{"formula": "the reaction Ru(dmbd)(CO)3(g) + 3 O2(g) → Ru(s) + 9 CO(g) + 5 H2(g)", "case": "dmbd: 2,3-dimethylbutadiene", "xc": "ωB97M(2) with measured sublimation enthalpies", "remark": "the same calculation in ωB97M-V missed its lab check", "ΔH_rxn(298 K) [eV]": -4.73}
{"formula": "reaction IrCp(CO)2(g) + 1/2 H2(g) → Ir(s) + CpH(g) + 2 CO(g)", "xc": "ωB97M-V with measured sublimation enthalpies", "remark": "this method missed its lab check", "ΔH_rxn(298 K) [eV]": 0.71}
{"formula": "reaction MoH2(EtCp)2(g) + 4 H2(g) → Mo(s) + 7 C2H4(g)", "xc": "ωB97M-V with measured sublimation enthalpies", "remark": "this method missed its lab check", "ΔH_rxn(298 K) [eV]": 1.86}
{"formula": "reaction Rh(acac)3(g) + 24 H2O(g) → Rh(s) + 15 CO2(g) + 69/2 H2(g)", "case": "acac: acetylacetonate", "xc": "ωB97M(2) with measured sublimation enthalpies", "remark": "the same calculation in ωB97M-V missed its lab check", "ΔH_rxn(298 K) [eV]": 10.24}
{"formula": "reaction Co(tmeda)Cl2(g) + 2 SiH3CH3(g) → CoSi2(s) + tmeda(g) + C2H4(g) + 3 H2(g) + 2 HCl(g)", "case": "tmeda: tetramethylethylenediamine", "xc": "ωB97M-V with measured sublimation enthalpies and rev-vdW-DF2's formation energy of the solid", "remark": "this method missed its lab check", "ΔH_rxn(298 K) [eV]": 1.43}